crystal; symmetry; case; experiment; theory; remark; computed energy band gap [eV]
CeFeSi; P4/nmm; -; -; r2SCAN; -; 0.0
GeO8Ti3; P2/m; -; -; HSE06; -; 3.3
CNb2Ti; Cmmm; -; -; r2SCAN+rVV10; -; 0.0
OSeSrZn; P63mc; -; -; HSE06; -; 3.2
Fe5Ni6Si; Pmmm; -; -; r2SCAN; -; 0.0
DyKO2; R-3m; start: r²SCAN; -; GW (G0W0@r2SCAN); 4f levels left out; 6.4
Ga17O16(AsPO6)(AsO4)5; P1; -; -; r2SCANh; -; 2.5
In12O28SbV3; P1; no spin; -; r2SCAN; -; 2.0
Ag2GaInO4; P2/m; -; -; evGW0; -; 2.0
Ga4Sb2SnTe; I-42m; -; -; G0W0 with spin-orbit coupling; -; 0.4
Bi2CaTe4; R-3m; -; -; vdW-DF-cx; -; 0.6
Ga2LiNaO12Si4; C2; -; -; r2SCAN+rVV10; -; 5.4
Ca26HgO27; Fm-3m; -; -; r2SCAN0; -; 5.4
Pb3Bi2Po2S4; R-3m; -; -; HSE06; without spin-orbit coupling; 0.7
Al3As4Ga; I-43m; -; Ga0.25Al0.75As (alloy, F-43m): band gap 2.0 eV (300 K, indirect, Schottky barrier photoresponse); DD-r2SCANH with spin-orbit coupling; -; 2.2
CaGeO5Zr; P-1; -; -; PBE0; -; 6.4